Simulation summary

[ωB97X-D3(BJ)] product complex (PC) of HN(CH₃)₂(g) + Si(O)(OSiH₃)₃(g) → CH₃NHCH₂(g) + Si(OH)(OSiH₃)₃(g), doublet; second reactant: a molecular model of a non-bridging oxygen, which is an Si-O radical; surface modeled: silica: entropy at 298 K and 1 bar relative to the separated reactants = -179.6 J/(mol K), total Hirshfeld charge on the first reactant's atoms = 0.26 e, net spin population on the first reactant's atoms = 0.95
[DFT-PBEsol] β-gallium oxide, P-for-O substitution, three-coordinate oxygen site adjoining two Ga-centered tetrahedra, defect charge -1, phosphorus displaced from the site on relaxation: on-site force constant of P (softest direction) = 11.2 eV/Å², on-site force constant of P (intermediate direction) = 18.7 eV/Å², on-site force constant of P (stiffest direction) = 25.1 eV/Å²